compound, space group, method, result
MgVN2, P2/c, r2SCAN meta-GGA, magnetic moment 0.00 μB per atom
La4O4SeS2, Amm2, r2SCAN meta-GGA, "electrons per atom (filled shells, La 5d) 1.3; band centre from the valence band top (filled shells, La 5d) -2.72 eV; electrons per atom (filled shells, La 4f) 0.2; band centre from the valence band top (filled shells, La 4f) -1.93 eV; electrons per atom (filled shells, O 2p) 4.7; band centre from the valence band top (filled shells, O 2p) -2.50 eV"
LiLa2FeO6, R-3, r2SCAN+U, gap slope with pressure 18.3 meV/GPa; calculated gap slope with log volume -2.33 eV; calculated least direct gap slope with log volume -2.51 eV; log moment slope with log volume 0.46; hydrostatic bulk modulus 127 GPa
Ni2Cu, P-3m1, r2SCAN meta-GGA, log moment slope with log volume 1.22; hydrostatic bulk modulus 197 GPa